Q: What does HSE06 give for an Al vacancy near the interface of pseudomorphic Al0.25Ga0.75N on GaN(0001) (1.0 Å into the Al0.25Ga0.75N from interface 2, the N face, (000-1), of GaN against Al0.25Ga0.75N, at a site bonded to 4 N) (remark: one site in one model; the defect moves or rebonds away from this site; this method missed its lab check)?
A: The Fermi-contact term A_iso for N-14, atom of highest spin density, q = +2 is 66.0 MHz.